DFT results

Crystal; Symmetry; Theory; Calculated VBM–CBM gap [eV]
Zn2TeI3; P21/c; G0W0 with spin-orbit coupling; 3.27
Mg2VN3; C2/c, monoclinic; HSE06; 0.47
Ag6CdBr8; Fm-3m, cubic; r2SCAN+rVV10; 1.36
Li5SbO5; C2/m, monoclinic; an optimally tuned hybrid with spin-orbit coupling; 6.40